DFT results

Task: estimate the rev-vdW-DF2 result for CH₃CCHCCH₃(ads) on Al₃Sc(111) with Al/Sc termination.
Answer: Bader charge on the adsorbate (net) -2.27 e, adsorption-induced work function shift Δφ for a surface area of 1.16 nm² per adsorbate -0.63 eV and highest harmonic vibrational frequency of the adsorbate 2984 1/cm

Task: estimate the r2SCAN result for a Zn atom (bonded to 4 O and 1 H; to 5 O without the defect; 1.93 Å from the defect) at an O vacancy holding one H (charge -1; as H on metal; the missing O was bonded to 2 Ga and 2 Zn; nearest metals Ga at 1.4 Å, Ga at 1.7 Å, Ga at 2.1 Å, Ga at 3.0 Å and Ga at 3.6 Å) in amorphous Ga-Zn mixed oxide with a molar Ga-to-Zn ratio of 5:1 (remark: not checked against measurements; a learned potential made the glass; metals trap two of the electrons, and in HSE06 such forms are almost never as stable as charge +1; without the cell's charged background, about 0.2 eV higher per unit of positive charge; with the core hole its sign may differ).
Answer: Zn 1s binding energy shift in the initial-state approximation, relative to the Zn mean in the pristine film -0.12 eV and Zn 1s BE shift (initial state only, same atom, defective minus pristine) -0.08 eV

Q: What does PBEsol on rescaled r2SCAN geometries give for one oxygen atom introduced into the amorphous TaC structure (not ZPE-corrected, mean across cells) (remark: not checked against measurements; the glass itself settled at a site, which makes this unsure; a most stable site has a host atom moved to another place, and a lower one may have been missed; a learned potential made the glass)?
A: The solution energy per atom at the most stable site relative to triplet O₂ gas is -3.73 eV.

Q: What does scalar-relativistic CCSD(T) give for a free pair of neutral indium and xenon atoms (lowest-lying state found, measured from the free-atom dissociation limit) (remark: not checked against measurements)?
A: The interaction energy at a separation of 2 Å is 8.650 eV, the interaction energy at a separation of 2.2 Å is 4.581 eV, the interaction energy at a separation of 2.4 Å is 2.433 eV, the interaction energy at a separation of 2.6 Å is 1.278 eV, the interaction energy at a separation of 2.8 Å is 0.651 eV and the interaction energy at a separation of 3 Å is 0.311 eV.

Q: What does HSE06-D3//r2SCAN+rVV10 give for AlCl3 adsorbed on diamond(111), with one H on each top C atom (coverage 1.14 per nm², intact) (remark: not checked against measurements)?
A: The binding energy relative to ½ Al₂Cl₆ (negative = more stable than ½ Al₂Cl₆) is 0.17 eV.

Q: What does r2SCAN + harmonic transition-state theory give for O vacancy in the vicinity of the a-SiO₂/a-ZrO₂ interface (2.0 Å into the amorphous ZrO2 from interface 1, total charge +1, reaction: H in the O vacancy → the vacancy + H on a nearby anion) (remark: one path at one site in one model; the products have a lower arrangement; only H's modes are counted; no tunnelling; not checked against measurements)?
A: The reverse H/D kinetic isotope effect at 125 °C is 5.1 and the reverse H/D kinetic isotope effect at 400 °C is 2.7.

Q: What does r2SCAN give for a Zn atom (bonded to 4 O; 3.14 Å from the defect) at an O vacancy (charge +2; the missing O was bonded to 1 Ga and 2 Zn; nearest metals Ga at 1.9 Å, Zn at 2.9 Å, Ga at 2.9 Å, Zn at 3.0 Å and Zn at 3.1 Å) in amorphous Ga-Zn mixed oxide with a molar Ga-to-Zn ratio of 2:1 (remark: such values missed their lab check; a learned potential made the glass; the sign means little, as η is near 1)?
A: The ⁶⁷Zn quadrupolar coupling constant C_Q is -35.3 MHz and the quadrupolar asymmetry is 0.95.

Task: estimate the r2SCAN+rVV10 result for the reaction Si-O + NH3 → Si-NH2 + H-O of one molecule with one Si-O bond in fluorosilicate glass (SiOF) with 7% F (modelled as Si36F8O68) (at one 1.62 Å bond picked as typical, with the attacked Si bonded to 4 O, and the leaving O to 2 Si at an angle of 150° to the bond) (remark: the glass is a bond-switching model).
Answer: zero-point vibrational energy correction for the pre-reactive complex with respect to the separated molecule and glass 0.07 eV, zero-point energy (ZPE) contribution to the transition state energy, referenced to the isolated molecule and the empty glass 0.07 eV and ΔZPE of reaction (vs. free molecule + bare glass) 0.10 eV

Task: estimate the rev-vdW-DF2 result for MoCl₄* + Si* → MoCl₃* + SiCl* on Si-terminated Mo₃Si(110) (remark: this method missed its lab check).
Answer: energy barrier measured from the isolated adsorbed reactants 0.56 eV

Task: estimate the rev-vdW-DF2 result for Ti(NH₃)Br(ads) on TiN(100) with N/Ti termination (remark: this method missed its lab check).
Answer: E_f (vs. Ti(s), HBr(g), NH₃(g), H₂(g)) -1.89 eV

Q: What does r2SCAN give for Ir(Ga) in GaN (gallium nitride) (net spin moment: 2 μB for charge 0, 3 μB for charge -1)?
A: The mass-weighted lattice relaxation ΔQ between the 0 and -1 charge states is 3.04 amu^½ Å and the maximum atomic displacement between charge states 0 and -1 is 0.22 Å.

Q: What does PBEsol at r2SCAN's lattice give for the O(N)-Si(N) complex in beta-silicon nitride (charge -2, C1 symmetry, local vibrational mode: the only one, in a phonon gap) (remark: its lab check passed, but had no case like this; may lie within the host's longitudinal optical band)?
A: The harmonic vibrational wavenumber is 731 1/cm.

Task: estimate the HSE06 result for the C(Si)-P(Si) complex in quartz (silica) (space group P3₂21) (0 charge state, S = 1/2, symmetry close to C1) (remark: this charge is never the stable one).
Answer: summed spin population Σρ(C) 0.66 electrons, summed spin population Σρ(O) 0.31 electrons, summed spin population Σρ(P) 0.00 electrons and summed spin population Σρ(Si) 0.03 electrons

Q: What does ωB97M-V//ωB97X-D3(BJ) give for the gas-phase dissociation MeCpH⁺ → C6H7 (SMILES [CH2]C1=CC=CC1) + H⁺ (parent molecule: 1-methylcyclopentadiene) (remark: not checked against measurements)?
A: The ΔE_diss(0 K) is 9.08 eV.

Q: What does r2SCAN give for a Ru atom (bonded to 9 Ru at 2.59 to 2.73 Å and 2 Hf at 3.15 to 3.27 Å; 2.2 Å from the defect's centre; in the electrode's outer plane) at an O vacancy (2.2 Å into the amorphous HfO2 from the electrode's outer plane) in a stack of amorphous HfO2 between Ru(0001) electrodes (remark: one small model of the interface; the stack has a lower, rebuilt form; includes a wider rearrangement of the stack)?
A: The ground-state net Bader charge on the ruthenium atom is -0.24 e.

Task: estimate the r2SCAN+rVV10 result for a Si atom (in C3H9Si; bonded to 3 C, and to O of the surface) of the adsorbed product of the step SiMe3(NMe2) → SiMe3* + NMe2* on bare monoclinic-phase HfO₂ (1̄11) substrate (adsorbed at a surface density of 0.76 × 10¹⁴ per cm²) (remark: the product may have lower forms).
Answer: Si–C bond length 1.87 Å, interatomic distance of the Si-O bond (adsorbate to substrate) 1.66 Å and vertical position with respect to the top non-H surface atom prior to adsorption 1.7 Å